{"compound": "HfN (10-10)", "space_group": "P6_3/mmc", "system": "film 5.4 angstroms in thickness", "method": "DFT (r2SCAN)", "electronic DOS in a window of about ±0.2 eV centered on the Fermi energy [states/eV per atom]": 0.412}
{"compound": "YScGe2", "space_group": "Pmc21", "system": "(010) surface, 11.1 Å film", "method": "DFT (r2SCAN)", "electronic DOS in a window of about ±0.2 eV centered on the Fermi energy [states/eV per atom]": 0.647}
{"compound": "Hf5Zn (010)", "space_group": "Cmmm", "system": "film 19.4 angstroms in thickness", "method": "r2SCAN+SOC", "electronic DOS in a window of about ±0.2 eV centered on the Fermi energy [states/eV per atom]": 1.121}
{"compound": "Pd2Cu2Sn", "space_group": "C2/m", "method": "hybrid DFT (HSE06)", "electronic DOS in a window of about ±0.2 eV centered on the Fermi energy [states/eV per atom]": 0.298}
{"compound": "BaPdZnSb2 (110)", "space_group": "P4/nmm", "system": "film 7.1 angstroms in thickness", "method": "DFT (r2SCAN)", "electronic DOS in a window of about ±0.2 eV centered on the Fermi energy [states/eV per atom]": 0.439}
{"compound": "Ta4NbC4", "space_group": "I4/m", "system": "(001) surface, 4.4 Å film", "method": "hybrid DFT (HSE06)", "electronic DOS in a window of about ±0.2 eV centered on the Fermi energy [states/eV per atom]": 0.371}
{"compound": "WAgCu", "system": "(100) film, about 11 Å thick, with Ni for the outermost Ag", "method": "DFT (PBEsol)", "electronic DOS in a window of about ±0.2 eV centered on the Fermi energy [states/eV per atom]": 0.673}
{"compound": "SrPd2Ga", "space_group": "P6_3/mmc", "method": "HSEsol", "electronic DOS in a window of about ±0.2 eV centered on the Fermi energy [states/eV per atom]": 0.392}
{"compound": "TaIr", "space_group": "I4_1/amd", "method": "r2SCAN+rVV10", "electronic DOS in a window of about ±0.2 eV centered on the Fermi energy [states/eV per atom]": 0.504, "average Fermi velocity [10⁵ m/s]": 5.054}
{"compound": "Y3Se2S2 (001)", "space_group": "C2/m", "system": "film 13.6 angstroms in thickness", "method": "WC", "electronic DOS in a window of about ±0.2 eV centered on the Fermi energy [states/eV per atom]": 0.266}
{"compound": "LuCo2Ge2 (100)", "space_group": "I4/mmm", "system": "film 7.7 angstroms in thickness", "method": "DFT (r2SCAN)", "electronic DOS in a window of about ±0.2 eV centered on the Fermi energy [states/eV per atom]": 0.730}
{"compound": "ScCuGe (10-10)", "space_group": "P-62m", "system": "film 5.6 angstroms in thickness", "method": "r2SCAN+SOC", "electronic DOS in a window of about ±0.2 eV centered on the Fermi energy [states/eV per atom]": 0.395}
{"compound": "Rh7Ni2", "space_group": "P-31m", "method": "vdW-DF-C09", "electronic DOS in a window of about ±0.2 eV centered on the Fermi energy [states/eV per atom]": 1.715, "spin polarisation near the Fermi level [%]": 1.75, "maximum local spin moment [μ_B]": 0.306}
{"compound": "Ru2IrO6", "system": "slab model of the (0001) surface, approx. thickness: 8 Å, orientation: {111} (parent cubic basis), substitution: S for outermost O", "method": "DFT (LDA)", "electronic DOS in a window of about ±0.2 eV centered on the Fermi energy [states/eV per atom]": 0.557}
{"compound": "Ti4TaAl5", "space_group": "P4/mmm", "method": "DFT (PBEsol)", "electronic DOS in a window of about ±0.2 eV centered on the Fermi energy [states/eV per atom]": 0.812, "G_VRH [GPa]": 74.84, "E_VRH [GPa]": 188.2, "C11 [GPa]": 241.8, "C12 [GPa]": 55.29, "C13 [GPa]": 95.55}
{"compound": "Y2PtAl", "space_group": "P4/mmm", "method": "DFT (r2SCAN)", "electronic DOS in a window of about ±0.2 eV centered on the Fermi energy [states/eV per atom]": 0.376, "average Fermi velocity [10⁵ m/s]": 5.410}
{"compound": "AuZn2Ga (110)", "space_group": "P4/mmm", "system": "film 7.4 angstroms in thickness", "method": "vdW-DF2", "remark": "doubtful", "electronic DOS in a window of about ±0.2 eV centered on the Fermi energy [states/eV per atom]": 0.287}
{"compound": "NdIrP (110)", "space_group": "I4_1md", "system": "film 4.3 angstroms in thickness", "method": "DFT (PBEsol)", "electronic DOS in a window of about ±0.2 eV centered on the Fermi energy [states/eV per atom]": 1.585, "spin polarisation near the Fermi level [%]": 86.11, "maximum local spin moment [μ_B]": 3.212}
{"compound": "La2AgF8 (010)", "space_group": "C2/m", "system": "film 11.3 angstroms in thickness", "method": "r2SCAN+SOC", "electronic DOS in a window of about ±0.2 eV centered on the Fermi energy [states/eV per atom]": 0.437}
{"compound": "TiW2 (001)", "space_group": "I4/mmm", "system": "film 14.2 angstroms in thickness", "method": "DFT (PBEsol)", "electronic DOS in a window of about ±0.2 eV centered on the Fermi energy [states/eV per atom]": 1.254}
{"compound": "Ta11Nb (010)", "space_group": "Cmmm", "system": "film 7.0 angstroms in thickness", "method": "optPBE-vdW", "electronic DOS in a window of about ±0.2 eV centered on the Fermi energy [states/eV per atom]": 1.379}
{"compound": "NbCo6Al5 (010)", "space_group": "Cmmm", "system": "film 12.2 angstroms in thickness", "method": "hybrid DFT (HSE06)", "electronic DOS in a window of about ±0.2 eV centered on the Fermi energy [states/eV per atom]": 0.306, "spin polarisation near the Fermi level [%]": 6.55, "maximum local spin moment [μ_B]": 1.435}
{"compound": "ordered InP0.25Sb0.75", "space_group": "R3m", "method": "rev-vdW-DF2", "electronic DOS in a window of about ±0.2 eV centered on the Fermi energy [states/eV per atom]": 0.053}
{"compound": "CuSn2 (001)", "space_group": "Pnma", "system": "film 17.6 angstroms in thickness", "method": "DFT (PBEsol)", "electronic DOS in a window of about ±0.2 eV centered on the Fermi energy [states/eV per atom]": 0.406}
{"compound": "SrPtZn", "space_group": "P-6m2", "system": "(11-20) surface, 10.8 Å film", "method": "DFT (PBEsol)", "electronic DOS in a window of about ±0.2 eV centered on the Fermi energy [states/eV per atom]": 0.410}
{"compound": "Fe3Ni4Ga (100)", "space_group": "I4/mmm", "system": "film 8.8 angstroms in thickness", "method": "DFT (r2SCAN)", "electronic DOS in a window of about ±0.2 eV centered on the Fermi energy [states/eV per atom]": 0.654, "spin polarisation near the Fermi level [%]": -46.67, "maximum local spin moment [μ_B]": 3.209}
{"compound": "Ni3InAl2", "space_group": "P4/mmm", "method": "DFT (LDA)", "electronic DOS in a window of about ±0.2 eV centered on the Fermi energy [states/eV per atom]": 0.371}
{"compound": "V2Co2Zn", "space_group": "P4/mbm", "method": "hybrid DFT (HSE06)", "electronic DOS in a window of about ±0.2 eV centered on the Fermi energy [states/eV per atom]": 0.420}
{"compound": "CaMgSc2Zn4 (10-10)", "space_group": "R-3m", "system": "film 5.4 angstroms in thickness", "method": "DFT (PBEsol)", "electronic DOS in a window of about ±0.2 eV centered on the Fermi energy [states/eV per atom]": 0.702}
{"compound": "CaPdCuGa2", "space_group": "I-4m2", "system": "(100) surface, 4.2 Å film", "method": "r2SCAN+SOC", "electronic DOS in a window of about ±0.2 eV centered on the Fermi energy [states/eV per atom]": 0.536}
{"compound": "Pt3Ag2 (0001)", "space_group": "R-3m", "system": "film 11.7 angstroms in thickness", "method": "DFT (PBEsol)", "electronic DOS in a window of about ±0.2 eV centered on the Fermi energy [states/eV per atom]": 0.582}
{"compound": "MoRu2", "space_group": "P63/mmc", "system": "(0001) surface, 6.5 Å film", "method": "DFT (LDA)", "electronic DOS in a window of about ±0.2 eV centered on the Fermi energy [states/eV per atom]": 1.514}